First-principles data

compound & symmetry & system & measured & method & remark & γ$_{surf}$ [J/m²] \\
\hline
bcc Fe & Im-3m & (111) surface, 8.2 Å film & Fe (Im-3m): mean surface energy 2.1 J/m² (generally measured just below the melting point) & DFT-LDA & doubtful: it includes the strain energy of another functional's geometry & 3.65 \\
stannic oxide & P3$_{1}$21 & (0001) face, slab thickness = 8.3 Å & - & r²SCAN & doubtful: it includes the strain energy of another functional's geometry & 0.62 \\
rutile hafnia & - & (001) face, slab thickness = 9.6 Å & - & WC & doubtful: it includes the strain energy of another functional's geometry & 1.89 \\
osmium disulfide & Pnnm & (100) face, slab thickness = 18.0 Å & - & DFT-LDA & doubtful: it includes the strain energy of another functional's geometry & 2.53 \\
AuGa$_{2}$ & Fm-3m & (111) face, slab thickness = 10.5 Å & - & GGA-PBEsol & - & 0.80 \\
HfGeN2O & Cc & (010) surface, 9.3 Å film & - & GGA-PBE & - & 1.33 \\
TiMo & Cmmm & (100) face, slab thickness = 10.9 Å & - & EAM (force field) & - & 2.02 \\
zinc telluride & - & (110) face, slab thickness = 8.7 Å & surface energy 0.56 J/m² ((110) face, fracture energy, fracture experiments) & PET-OMat-S (machine-learned potential) & - & 0.23 \\
WC-type niobium mononitride & - & (11-20) face, slab thickness = 5.9 Å & - & GGA-PBE & - & 2.82 \\
RhCo & Pmmn & (100) face, slab thickness = 6.5 Å & - & r²SCAN & doubtful: it includes the strain energy of another functional's geometry & 2.31 \\
ZrO2 & P42/nmc & (100) surface, 9.1 Å film & ZrO2 (tetragonal, P42/nmc): mean surface energy 0.9 J/m² (nanostructure, surface enthalpy, nanocrystalline samples, area from XRD crystallite size, oxide melt solution calorimetry) & rigid-ion Morse (force field) & doubtful & 2.47 \\
InSn & C2/m & (100) face, slab thickness = 10.8 Å & - & GGA-PBE & doubtful: it includes the strain energy of another functional's geometry & 0.27 \\
SnGe$_{2}$SeTe$_{2}$ & P3m1 & (11-20) face, slab thickness = 8.5 Å & - & rSCAN & doubtful: it includes the strain energy of another functional's geometry & 0.23 \\
MoSi2-type Au$_{2}$Al & - & (110) face, slab thickness = 11.7 Å & - & GGA-PBE & doubtful: it includes the strain energy of another functional's geometry & 0.72 \\
Hf$_{2}$CSi & Imm2 & (100) face, slab thickness = 6.2 Å & - & GGA-PBEsol & - & 2.00 \\
Ru$_{2}$CoPtAl$_{4}$ & P4/mmm & (110) face, slab thickness = 6.3 Å & - & r²SCAN & doubtful: it includes the strain energy of another functional's geometry & 2.13 \\
PbCdTe$_{2}$ & R-3m & (11-20) face, slab thickness = 9.0 Å & - & PET-MAD-S 1.6 (machine-learned potential) & - & 0.19 \\
InGa$_{2}$P$_{3}$ & Imm2 & (010) face, slab thickness = 11.8 Å & - & optB88-vdW & doubtful: it includes the strain energy of another functional's geometry & 0.89 \\
hexagonal close-packed rhodium metal & - & (11-20) face, slab thickness = 9.5 Å & - & PET-MAD-S 1.6 (machine-learned potential) & - & 2.58 \\
Pb$_{2}$STe & C2/m & (010) face, slab thickness = 17.6 Å & - & PET-OMAD-S (machine-learned potential) & - & 0.32 \\
Hg$_{2}$ZnTe$_{3}$ & Imm2 & (010) face, slab thickness = 6.7 Å & - & GGA-PBEsol & doubtful: it includes the strain energy of another functional's geometry & 0.30 \\
CuSe2 & Pnnm & (010) surface, 15.3 Å film & - & PET-OMat-S (machine-learned potential) & - & 0.13 \\
LaSbTe & P4/nmm & (101) face, slab thickness = 7.9 Å & - & GGA-PBE & doubtful: it includes the strain energy of another functional's geometry & 0.51 \\
C16 Zr$_{2}$Ni & - & (101) face, slab thickness = 8.2 Å & - & r²SCAN & doubtful: it includes the strain energy of another functional's geometry & 1.86 \\
hcp cesium & - & (0001) face, slab thickness = 4.4 Å & - & r2SCAN+D3(BJ) & doubtful: it includes the strain energy of another functional's geometry & 0.07 \\
cadmium telluride & - & (110) face, slab thickness = 13.8 Å & - & PW91 & doubtful: it includes the strain energy of another functional's geometry & 0.21 \\
Si$_{2}$GeC & Cm & (010) face, slab thickness = 8.6 Å & - & optB88-vdW & doubtful: it includes the strain energy of another functional's geometry & 0.74 \\
Pd$_{3}$Ni & C2/c & (001) face, slab thickness = 8.8 Å & - & r²SCAN & doubtful: it includes the strain energy of another functional's geometry & 1.53 \\
CoMnCTe & Pmn2$_{1}$ & (100) face, slab thickness = 4.4 Å & - & GGA-PBEsol & - & 1.50 \\
IrNiSi$_{2}$ & Pmc2$_{1}$ & (010) face, slab thickness = 11.9 Å & - & DFT-LDA & doubtful: it includes the strain energy of another functional's geometry & 3.24 \\
GaAlPSb & P3m1 & (11-20) surface, 12.3 Å film & - & GGA-PBEsol & - & 0.43 \\
TiSiC$_{2}$ & P3m1 & (11-20) face, slab thickness = 8.1 Å & - & r²SCAN & doubtful: it includes the strain energy of another functional's geometry & 2.04 \\